First-principles data

Calculations on Sc<sub>8</sub>Te in P-62m, #189 with r2SCAN+rVV10 yield a shear modulus G of 45 GPa and a modulus of elasticity of 108 GPa.

With DFT-r2SCAN, we obtain for Ga<sub>2</sub>PtGd in Cmcm, #63 a shear modulus G of 56 GPa and a modulus of elasticity of 144 GPa.

Calculations on Rh5InAl4 in P4/mmm with DFT-r2SCAN yield a shear modulus G of 103 GPa and a modulus of elasticity of 264 GPa.

Calculations on V2Ru in I4/mmm with DFT-r2SCAN yield a shear modulus G of 113 GPa and a modulus of elasticity of 296 GPa.

With DFT-r2SCAN, we obtain for Zn<sub>3</sub>CuPd in Pnma, #62 a shear modulus G of 42 GPa and a modulus of elasticity of 114 GPa.

With DFT-r2SCAN, we obtain for Ti4GeSi7 in P-1 a shear modulus G of 110 GPa and a modulus of elasticity of 259 GPa.

With DFT-r2SCAN, we obtain for IrFe<sub>3</sub>Zr<sub>2</sub> in R-3m, #166 a shear modulus G of 83 GPa and a modulus of elasticity of 213 GPa.

Calculations on DyRu2P2 in I4/mmm with DFT-r2SCAN yield a shear modulus G of 109 GPa and a modulus of elasticity of 272 GPa.